Computed values

Compound  Space group  Case  Functional  Remark  Fermi contact term for ⁶⁹Ga [MHz]  Dipolar hyperfine coupling T(⁶⁹Ga) (A∥ = A_iso + 2T) [MHz]
α-gallium mononitride  -  tungsten interstitial defect (Wᵢ), charge +1, spin 1/2, about Cs symmetry, nucleus: Ga with 4 N at 1.89 to 1.98 Å and 1 W at 2.71 Å, 2.71 Å from the atom with the most spin  DFT-HSE06  the isotropic part lacks core polarization  -18.0  2.36
β-Ga2O3  C2/m  Ca on Ga's site next to Zn on Ga's site, charge -1, spin 1/2, on the Ga site with 4 O at a mean 1.84 Å and the Ga site with 6 O at a mean 2.00 Å, about C1 symmetry, nucleus: Ga with 4 O at 1.83 to 1.87 Å, 3.38 Å from the atom with the most spin  PBEsol on HSE06 geometries  the isotropic part lacks core polarization  -21.7  0.65